First-principles data

crystal	space group	case	functional	remark	result
Mn2SnSe4	#65	in the unit cell of Mn2SnS4	DFT (PBEsol)	without LO-TO splitting	highest phonon wavenumber at q = 0 (without LO–TO splitting) 238 cm^-1
Al3BN4	#215	P = 1.5 GPa	hybrid DFT (HSE06)	-	calculated direct band gap 4.650 eV
MgCd4S5	#160	-	DFT (r2SCAN)	without LO-TO splitting	highest phonon wavenumber at q = 0 (without LO–TO splitting) 372 cm^-1
Ti4CN2	#139	-	rev-vdW-DF2	-	V/N 11.0 Å³/atom